Computed values

Calculations on the 237Np Mössbauer effect in trigonal AgCuNpCl₆ (P-31c) with r2SCAN+rVV10 yield a δ(Np) relative to NpAl₂ of -2 mm/s. Calculations on the 237Np Mössbauer effect in monoclinic Au₂NpBr₆ (C2/c) with r2SCAN+rVV10 yield a δ(Np) relative to NpAl₂ of -1 mm/s. Calculations on the 237Np Mössbauer effect in orthorhombic Na₂NpO₄ (Pbam) with r2SCAN yield a δ(Np) relative to NpAl₂ of -55 mm/s. Calculations on the 237Np Mössbauer effect in monoclinic Na₃NpBr₆ (P2₁/c) with r2SCAN yield a δ(Np) relative to NpAl₂ of 29 mm/s. Calculations on the 237Np Mössbauer effect in monoclinic Rb₂Ag₂NpS₄ (C2/m) with r2SCAN+rVV10 yield a δ(Np) relative to NpAl₂ of 1 mm/s. With r2SCAN+rVV10, we obtain for the 237Np Mössbauer effect in monoclinic NpSb₃S₆ (P2₁/m) a δ(Np) relative to NpAl₂ of 24 mm/s. Calculations on the 237Np Mössbauer effect in rhombohedral K₄NpPu₃O₈ (R-3m) with r2SCAN yield a δ(Np) relative to NpAl₂ of 21 mm/s. Calculations on the 237Np Mössbauer effect in orthorhombic NpMoO₄ (Cmmm) with r2SCAN yield a δ(Np) relative to NpAl₂ of -28 mm/s.